Computed values

bare GaN(10-10), surface Ga atom (bonded to 3 N, and to Cl of the adsorbate; 0.1 Å above the adsorbate-free surface's top heavy atom) beside reacted BCl3 (split into BCl2 (on N) and Cl (on Ga)), coverage 1.01 per nm² | r²SCAN+rVV10 (remark: other products may be lower) | d_min(Ga–N) 1.87 Å | d_max(Ga–N) 1.99 Å | distance from surface Ga to the bonded Cl atom of the adsorbate 2.18 Å